Simulation summary

According to PBE0-D3(BJ), the gas-phase reaction P(OH)2 → P(OH) + OH has a P-O bond length to the leaving ligand in the reactant of 1.652 Å, a summed Wiberg-Mayer bond order to the departing ligand of 0.92, a k_rel (relaxed force constant) of the bond undergoing dissociation of 416 N/m, a Bader charge of the leaving ligand in the reactant of -0.75 e and a ΔE_elec for dissociation into unrelaxed fragments of 402 kJ mol⁻¹.

According to PBE0-D3(BJ), the gas-phase reaction PCl2(OH) → PCl2 + OH has a P-O bond length to the leaving ligand in the reactant of 1.604 Å, a summed Wiberg-Mayer bond order to the departing ligand of 0.91, a k_rel (relaxed force constant) of the bond undergoing dissociation of 480 N/m, a Bader charge of the leaving ligand in the reactant of -0.75 e and a ΔE_elec for dissociation into unrelaxed fragments of 406 kJ mol⁻¹.

According to PBE0-D3(BJ), the gas-phase reaction PCl2(OSiMe3) → PCl2 + OSiMe3 has a P-O bond length to the leaving ligand in the reactant of 1.573 Å, a summed Wiberg-Mayer bond order to the departing ligand of 0.94, a k_rel (relaxed force constant) of the bond undergoing dissociation of 538 N/m, a Bader charge of the leaving ligand in the reactant of -0.74 e and a ΔE_elec for dissociation into unrelaxed fragments of 429 kJ mol⁻¹.